| crystal | symmetry | case | method | remark | result |
|---|---|---|---|---|---|
| Al6Re | No. 63 | C_i–v_Al, V_Al(8g) | DFT-PBEsol | not checked against measurements | formation energy relative to the most stable C site in the extreme Al-rich limit, where a native defect has zero formation energy 2.71 eV; formation energy relative to the most stable C site in the extreme Re-rich limit, where a native defect has zero formation energy 1.50 eV; formation energy relative to the most stable C site, at the midpoint of the chemical potential range 1.71 eV |
| hydroxylated m-HfO2(001) at a bridging OH coverage of 7.6 nm⁻² | - | surface Hf atom (bonded to 6 O, and to O of the adsorbate; 1.1 Å below the adsorbate-free surface's top heavy atom) beside intact adsorbed RuO4, θ = 0.95 nm⁻² | r2SCAN+rVV10 | - | smallest bond length d(Hf–O) 2.03 Å; largest bond length d(Hf–O) 2.22 Å; interatomic distance of the Hf-O bond (substrate to adsorbate) 2.38 Å |